Calculated properties

An ordered substitutional alloy with Sn occupying 1/16 of the Si sites in Si (Fd3̄m) (F4̄3m Si₁₅Sn cell, zero net charge, [111] tensile loading, transverse and shear stresses relaxed) was studied in DFT (r2SCAN), where its bond length d of the most stretched Si–Si pair at a tensile strain of 12.5% equals 2.680 Å, its bond length d of the most stretched Si–Si pair at a tensile strain of 15% equals 2.771 Å, its bond length d of the most stretched Si–Si pair at a tensile strain of 17.5% equals 2.892 Å, its bond length d of the most stretched Si–Si pair at a tensile strain of 20% equals 3.014 Å and its bond length d of the most stretched Si–Si pair at a tensile strain of 22.5% equals 3.316 Å. Within DFT (r2SCAN), CoSi₂ (Fm3̄m) (cubic fluorite phase, [221] tensile loading, zero lateral and shear stresses) is found to have a bond length d of the most stretched Si–Si pair at a tensile strain of 10% of 2.925 Å and a bond length d of the most stretched Si–Si pair at a tensile strain of 12.5% of 2.982 Å. Within DFT (r2SCAN), MoSi₂ (I4/mmm) (C11b-type structure, uniaxially strained normal to (100), without Poisson contraction) is found to have a bond length d of the most stretched Si–Si pair at a tensile strain of 15% of 2.796 Å. TiSi₂ (Fddd) (structure type C54, axis convention c > a > b, shear plane (001), shear direction [100], other σ_ij = 0) was studied in DFT (r2SCAN), where its length of the most stretched Si–Si bond at 0% shear strain equals 2.519 Å, its length of the most stretched Si–Si bond at 1.4% shear strain equals 2.525 Å, its length of the most stretched Si–Si bond at 3.5% shear strain equals 2.534 Å, its length of the most stretched Si–Si bond at 7% shear strain equals 2.552 Å, its length of the most stretched Si–Si bond at 10.5% shear strain equals 2.573 Å and its length of the most stretched Si–Si bond at 14% shear strain equals 2.606 Å. Within DFT (r2SCAN), WSi₂ (I4/mmm) (C11b lattice, tensile axis [100], 4 GPa isotropic pressure maintained, all other σ_ij relaxed, σ and ε taken from the pressurized state) is found to have a bond length d of the most stretched Si–Si pair at a tensile strain of 0% of 2.611 Å, a bond length d of the most stretched Si–Si pair at a tensile strain of 1% of 2.619 Å, a bond length d of the most stretched Si–Si pair at a tensile strain of 2.5% of 2.630 Å, a bond length d of the most stretched Si–Si pair at a tensile strain of 5% of 2.649 Å, a bond length d of the most stretched Si–Si pair at a tensile strain of 7.5% of 2.669 Å and a bond length d of the most stretched Si–Si pair at a tensile strain of 10% of 2.691 Å. NiSi (Pnma) (MnP-type structure, axes b < a < c, in compression along [001], other stresses relaxed) was studied in DFT (r2SCAN), where its d(Si–Si) of the most stretched bond at a compressive strain of 9% equals 2.744 Å and its d(Si–Si) of the most stretched bond at a compressive strain of 10% equals 2.758 Å.